First-principles data

1. tetragonal Ba4Hf3O10 in I4/mmm, substitutional niobium on the hafnium site (Nb_Hf), Wyckoff site 2a, x = 0, y = 0, z = 0: r2SCAN with HSE06 band edges classical nonradiative hole-trapping barrier (defect charge 0 before capture) 3.01 eV
2. trigonal CsGd(SeO4)2 in P-3: r2SCAN with spin–orbit coupling MAE density -0.054 MJ/m³, magnetocrystalline anisotropy (MCA) -0.080 meV per magnetic atom